Q: What does r2SCAN+rVV10 give for trigonal ordered MoS1.5Se0.5 [P3m1]?
A: The calculated smallest direct gap is 1.442 eV.

Q: What does LDA give for trigonal CdGe2I6 [P-3m1]?
A: The calculated smallest direct gap is 1.883 eV.

Task: estimate the PBE result for a 2D sheet of SnGePCl (both in-plane lattice constants changed by +1.5%).
Answer: ionization energy 5.57 eV

Q: What does PBEsol give for rhombohedral Cd3Tl [R-3m] (remark: doubtful)?
A: The average vF is 10.63 10⁵ m/s.